| Compound | Symmetry | Functional | E_form [eV atom⁻¹] |
|---|---|---|---|
| La₂Ni | C2/m, no. 12 | DFT-r2SCAN | -0.19 |